Calculated properties

We ran r²SCAN on a (001) slab of NbPtGe [Pnma] (15.0 Å thick film) and found that its average nearest-neighbour interatomic distance is 2.546 angstrom, its film thickness (nucleus to nucleus) is 13.84 angstrom and its shortest interatomic distance d_min is 2.447 angstrom.
We ran r²SCAN on a (11-20) slab of Sc4PtAu2Zn [R-3m] (9.4 Å thick film) and found that its average nearest-neighbour interatomic distance is 2.750 angstrom, its film thickness (nucleus to nucleus) is 7.333 angstrom and its shortest interatomic distance d_min is 2.670 angstrom.
When an atomically thin sheet of TaWS3Te [Cm] (2 layers thick) is calculated with r2SCAN+D3(BJ), the average nearest-neighbour interatomic distance is 2.474 angstrom, the thickness d from the bottommost to the topmost atom is 10.21 angstrom and the average layer-to-layer distance is 6.605 angstrom.
We ran r²SCAN on a (10-11) slab of HfV6Sn6 [P6/mmm] (4.1 Å thick film) and found that its average nearest-neighbour interatomic distance is 2.592 angstrom, its film thickness (nucleus to nucleus) is 3.813 angstrom and its shortest interatomic distance d_min is 2.338 angstrom.